compound & symmetry & case & theory & remark & result \\
\hline
oxygen vacancy near the a-SiO2/a-InGaZnO4 interface (model 2) & - & z = 1.7 Å into a-SiO2 (z = 0 at interface 1), bonding neighbors: 2 Si, EF = 0 at the a-InGaZnO4 VBM, O2 molecules as chemical potential reference & DFT-HSE06 & one site in one model; includes a wider rearrangement of the stack; not converged with the cell's size; not checked against measurements & E_f (q = +2) 1.31 eV \\
pentatitanium trisilicide (Ti5Si3) & P6_3/mcm, no. 193 & (10-10) surface, outer planes as cut: Si2/Ti2/Ti2/Ti2Si2 at depths of 0.0/0.4/0.9/2.5 Å & optB88-vdW//rev-vdW-DF2 & not checked against measurements & specific surface energy 2.21 J/m^2 \\
the gas-phase dissociative ionization e⁻ + GeBrI3 → GeBrI2⁺ + I + 2 e⁻ & - & - & B2GP-PLYP-D3(BJ)//ωB97X-D3(BJ) & not checked against measurements & thermochemical threshold at 0 K 10.05 eV \\
BPSG with an atomic ratio B:P:Si = 3:2:14 (modeled as Si28B6P4O75) & - & one CO2 molecule, at rest in the lowest-energy site of one cell, centered 2.8 Å from the nearest atom of the pristine glass, shortest O–O contact 2.78 Å & r2SCAN+rVV10 & the glass is a bond-switching model & 7th highest harmonic normal-mode frequency of the gas species with the glass network fixed 130 cm-1; 8th highest harmonic normal-mode frequency of the gas species with the glass network fixed 110 cm-1; 9th highest harmonic normal-mode frequency of the gas species with the glass network fixed 70 cm-1 \\
cyclo[CH2CHCHCHCHCH]* → C6H6* + H* on Mo(111) & - & - & rev-vdW-DF2 & not checked against measurements & reaction energy at infinite separation of the adsorbed species -0.60 eV \\
ClF3(ads) on bare monoclinic-phase ZrO2(-111) & - & molecular adsorbate, areal density 0.75 nm⁻² & RPBE-D3//r2SCAN+rVV10 & not checked against measurements; at best metastable, as a reacted form is lower in r2SCAN+rVV10 & adsorption energy (negative if bound) -1.35 eV \\
gas-phase ion-pair dissociation e⁻ + OCH2CF3 → CF3CH2⁺ (rearranged) + O⁻ + e⁻ & - & parent molecule: 2,2,2-trifluoroethoxyl radical & ωB97M-V//ωB97X-D3(BJ) & not checked against measurements & thermochemical threshold at 0 K 11.35 eV \\
gaseous GaCl3(AsH3) & - & name: (arsine)trichlorogallium & binary-encounter-Bethe (BEB) theory on Hartree-Fock orbitals with an ωB97M-V threshold & not checked against measurements & peak electron-impact TICS 16.3 Å²; electron impact energy at maximum σ_ion 70 eV \\
amorphous In-Ga-Zn oxide (In:Ga:Zn = 2:1:1) & - & In atom (bonded to 6 O at 2.07 to 2.41 Å), defect-free, quenched sample 5 & LAK on r2SCAN geometries & such values missed their lab check, which had only other elements; a learned potential made the glass & ¹¹⁵In quadrupole coupling C_Q (eQV_zz/h) 278 MHz \\
rhodium–lanthanum neutral-atom pair in isolation & - & lowest potential curve found, separated-atom asymptote set to zero & scalar-relativistic ωB97M-V & not checked against measurements & potential energy of interaction with the atoms 0.35 Å apart 9251.6 eV; potential energy of interaction with the atoms 0.4 Å apart 6415.4 eV; potential energy of interaction with the atoms 0.45 Å apart 4625.6 eV; potential energy of interaction with the atoms 0.5 Å apart 3410.6 eV; potential energy of interaction with the atoms 0.6 Å apart 1905.1 eV; potential energy of interaction with the atoms 0.7 Å apart 1098.4 eV \\
substitutional Al on the N site in the TiN(001)/m-HfO2(010)/TiN(001) MIM stack, O-rich by 7.5 per nm² & - & at interface 1 in the electrode's terminating plane, bound to 5 Ti, defect density 9.4×10¹³ per cm² & DFT-PBEsol & one site in one model; the defect moves or rebonds away from this site; includes another atom's leaving its site & Bader partial charge of Al 2.47 e \\
non-crystalline Ga-Zn oxide of metal composition Ga:Zn = 2:1 & - & Ga atom (with a share of the trapped electrons; neighbours O at 1.87, 1.87 and 1.98 Å; nearest metal Ga at 2.60 Å; 1.51 Å from the defect) at an O vacancy (charge 0; the missing O was bonded to 2 Ga and 1 Zn; nearest metals Ga at 1.5 Å, Ga at 1.7 Å, Zn at 2.2 Å, Ga at 3.2 Å and Ga at 3.3 Å) & LAK ΔSCF on r2SCAN geometries & not checked against measurements; a learned potential made the glass & EB(Ga 2p) − ⟨EB(Ga 2p, defect-free film)⟩ -0.35 eV \\
monoclinic-phase (001) ZrO2 on top of a-SiO2 & - & O atom (bonded to 4 Zr at 2.15 to 2.36 Å; 5.4 Å into the monoclinic ZrO2 from the interface) in a stack & HSE06 ΔSCF & atoms' shifts narrowly missed their lab check; one small model of the interface & O 1s CLS vs. the average BE in the m-ZrO2 interior 0.27 eV \\
BSG (Si30B8O72, B:Si = 4:15) & - & reaction B-O + HF → B-F + H-O of one molecule with one B-O bond, for one 1.37 Å B–O bond chosen for a low-energy transition state, attacked B bonded to 3 O, leaving O bonded to 1 B and 1 Si with a bond angle of 124° & PBE0-D3(BJ) on r2SCAN+rVV10 geometries & not checked against measurements; the glass is a bond-switching model & pre-reactive complex energy relative to the separated reactants (free molecule and empty glass) -0.45 eV \\
a-InGaZnO4 at a low density of 5.53 g/cm³ & - & O atom (of a hydroxyl; neighbours In at 2.18 Å (which has 5 O), In at 2.30 Å (5 O), In at 2.35 Å (6 O); H at 0.977 Å; 0.98 Å from the defect) at interstitial H (charge +1; as a hydroxyl; nearest metals In at 2.6 Å, In at 2.6 Å, In at 2.7 Å, Ga at 2.8 Å and Ga at 2.8 Å) & HSE06 ΔSCF on r2SCAN geometries & a learned potential made the glass; includes a lasting rearrangement of the glass; without the cell's charged background, about 0.2 eV higher per unit of positive charge & EB(O 1s) − ⟨EB(O 1s, defect-free film)⟩ 1.44 eV \\
oxygen–iridium neutral-atom pair in isolation & - & lowest potential curve found, separated-atom asymptote set to zero & scalar-relativistic PBE0 & not checked against measurements; lacks spin-orbit coupling, which matters here & potential energy of interaction with the atoms 1.4 Å apart -1.622 eV; potential energy of interaction with the atoms 1.5 Å apart -3.686 eV \\
amorphous Si-O-C network in which 9% of the atoms are C and none are H (model stoichiometry Si42C10O64) & - & one CO2 molecule, at rest in the lowest-energy site of one cell, centered 2.97 Å from the nearest atom of the pristine glass, shortest O–O contact 2.96 Å & r2SCAN+rVV10 & the glass is a bond-switching model; for the intact gas, which may also react with the glass & net Bader charge on the molecule -0.02 e; bond length (maximum over the molecule's bonds) 1.171 Å; maximum atomic displacement of the glass 0.05 Å; deformation energy of the glass 0.01 eV \\
hydrogen–osmium neutral-atom pair in isolation & - & lowest potential curve found, separated-atom asymptote set to zero & scalar-relativistic PBE0 & not checked against measurements; lacks spin-orbit coupling, which matters here & potential energy of interaction with the atoms 0.45 Å apart 179.5 eV; potential energy of interaction with the atoms 0.5 Å apart 131.4 eV; potential energy of interaction with the atoms 0.6 Å apart 72.40 eV; potential energy of interaction with the atoms 0.7 Å apart 40.87 eV; potential energy of interaction with the atoms 0.8 Å apart 23.05 eV; potential energy of interaction with the atoms 0.9 Å apart 12.52 eV \\
Al-terminated RuAl(100) surface with one Al atom at 5.8 Å depth replaced by Mo & - & - & r2SCAN+rVV10 on rescaled rev-vdW-DF2 geometries & the same calculation in rev-vdW-DF2 missed its lab check on pure metals & E_f(Mo_Al) with respect to solid Mo and Al 0.55 eV \\
HfO2 (polar orthorhombic Pca2₁) doped with Gd on 12.5% of the cation sublattice and charge-balanced by vacancies on 3.12% of O sites & - & zero external stress, one Hf28Gd4O62 SQS supercell, one domain, index 1 for the long axis and 3 for the polar axis, pointing along P relative to fluorite & DFT (LDA) & not checked against measurements & stiffness coefficient C11 355 GPa; stiffness coefficient C22 389 GPa; stiffness coefficient C33 390 GPa; stiffness coefficient C23 141 GPa; stiffness coefficient C13 131 GPa; stiffness coefficient C12 159 GPa \\
non-crystalline In-Ga oxide of metal composition In:Ga = 3:1 & - & H atom (of a hydroxyl; nearest O at 1.007 and 1.71 Å; its O has In at 2.18 Å (which has 5 O), In at 2.25 Å (5 O), In at 2.29 Å (6 O)) at interstitial H (charge +1; as a hydroxyl; nearest metals In at 2.5 Å, In at 2.7 Å, In at 2.7 Å, Ga at 2.8 Å and Ga at 2.9 Å) & LAK on r2SCAN geometries & such values missed their lab check, which had only other elements; a learned potential made the glass; includes a lasting rearrangement of the glass & ²H quadrupolar coupling constant (C_Q) 0.178 MHz; η (EFG) 0.03 \\
gaseous Ir(CO)3⁻ & - & anion of: tricarbonyliridium & ωB97M-V//ωB97X-D3(BJ) & - & spin multiplicity of the ground state 1 \\
Y-doped wurtzite AlN with Y on 33.3% of cation sites & - & (0001) film, biaxial strain ε = 0%, one quasi-random cation arrangement in an Al32Y16N48 cell & DFT (LDA) & the same calculation in r2SCAN+rVV10 missed its lab check & electromechanical coupling factor kt² 16.3 % \\
gas-phase dissociative electron attachment e⁻ + InMeI → InI⁻ + CH3 & - & - & r2SCAN-D4//ωB97X-D3(BJ) & not checked against measurements & thermochemical threshold at 0 K -0.13 eV \\
amorphous In-Ga-Zn oxide (In:Ga:Zn = 1:1:2) & - & O atom (bonded to 1 In, 1 Ga and 1 Zn; 3.62 Å from the defect) at interstitial H (charge -1; as a hydroxyl; nearest metals Ga at 2.4 Å, In at 2.6 Å, Zn at 2.9 Å, Ga at 3.1 Å and Ga at 3.3 Å) & LAK on r2SCAN geometries & such values missed their lab check; a learned potential made the glass; metals trap two of the electrons, and in HSE06 such forms are almost never as stable as charge +1; includes a lasting rearrangement of the glass & oxygen-17 quadrupolar coupling C_Q 3.92 MHz \\
gas-phase ion-pair formation e⁻ + PbMe → Pb⁺ + CH3⁻ + e⁻ & - & - & PBE0-D3(BJ)//ωB97X-D3(BJ) & not checked against measurements & thermochemical threshold at 0 K 8.69 eV \\
unmodified HfO2(001) in the monoclinic phase & - & ordered monolayer of the thiol C6H6S (R-SH → RS* + H*, R = phenyl, H* on a surface anion), 3.79 × 10¹⁴ molecules/cm², 2 per cell & r2SCAN+rVV10 on rev-vdW-DF2 geometries & this kind of calculation missed its lab check; such changes were mostly too negative & WF shift vs. uncoated substrate (flat-band vacuum-level step) -1.28 eV \\
tetragonal rutile tin dioxide & - & pair made of a N atom occupying an O lattice site and a Sb atom occupying a Sn lattice site, charge state 0 & DFT-r2SCAN & such values missed their lab check, which had only other elements & initial-state Sn 3d core-level shift ΔEB with respect to the perfect crystal for the atom at 2.5 Å from the defect centre -0.22 eV; initial-state Sn 3d core-level shift ΔEB with respect to the perfect crystal for the atom at 2.8 Å from the defect centre -0.29 eV; initial-state Sn 3d core-level shift ΔEB with respect to the perfect crystal for the atom at 4.1 Å from the defect centre 0.21 eV \\
scandium monosilicide (ScSi) & Cmcm, no. 63 & randomly placed Sc vacancies, 6.2 defects per 100 lattice sites, i.e. 12% of the Sc sublattice & DFT-PBEsol & - & root-mean-square displacement of atoms from their ideal lattice positions 0.06 Å; largest principal strain against the perfect crystal at equal volume (in any cell, uncertain by up to 2 points) 0.3 % \\
B_S in free-standing monolayer 1T-HfS2 & - & - & DFT-HSE06 & depends on the cell's size; one charge is never the lowest in HSE06 (negative U); such values missed their lab check & (0/1-) CTL above the VBM 2.20 eV; (0/1-) CTL below the CBM -0.01 eV; defect level ε(0/-1) with respect to the vacuum level -4.86 eV \\
conversion of [Ti(H3SiO4)(OH)3(H2O)2] to [TiO(H3SiO4)2(H2O)3] in water with uptake of H4SiO4 and release of H2O & - & ligand, in any protonation state: silicate & LC-ωPBE-D3(BJ)/SMD//B3LYP-D4 with no outer waters & not checked against measurements, and ωB97M-V/SMD's mean absolute error on binding constants is 8.1 log units & logarithmic equilibrium constant log K at 25 °C 1.9 \\
interstitially incorporated Rb in amorphous Si3N4 & - & EF = E_CBM − Eg/2 & HSE06 on r2SCAN geometries & not checked against measurements; a learned potential made the glass; the guest binds to a flaw of the glass in some cells & most stable charge state 1 e \\